Calculated properties

With a calculation of effective masses (r2SCAN on HSE06's structure, without spin-orbit coupling), we obtain for strontium plumbate in R-3, no. 148 a mean hole mass of 4.22 mₑ, a density-of-states mass of the electrons of 0.39 mₑ, an electron mass in the lightest direction of 0.37 mₑ, an electron mass in the heaviest direction of 0.49 mₑ, an electrons' distance to the next band at their edge of 2.71 eV and a density-of-states mass of the holes of 15.64 mₑ.
Calculations on LiMgF3 in R-3, no. 148 with PBEsol yield a volume of 10.2 Å³ per atom.